First-principles data

RPBE at r2SCAN's lattice run on β-gallia, Ga-site Li (Li(Ga)), Ga site with CN = 4, q = 0, Cs defect geometry finished: mean distance from Li to 4 O neighbours (for the defect's Li) = 1.868 Å